Computed values

Task: estimate the r²SCAN result for oxygen-vacancy–hydrogen complex near the interface of an amorphous Al2O3 film on amorphous InGaZnO4 (depth in a-Al2O3 = 1.2 Å, relative to interface 1) (remark: one site in one model; includes a wider rearrangement of the stack; a lower structure may be missing; the passivant doesn't stay bonded at the defect; binding against interstitial H probably comes from the glass's unlike sites, not an attraction; not checked against measurements).
Answer: binding energy (positive if bound) relative to interstitial H 5.2 Å into the amorphous Al2O3 (Fermi level at mid-gap of amorphous InGaZnO4) 0.33 eV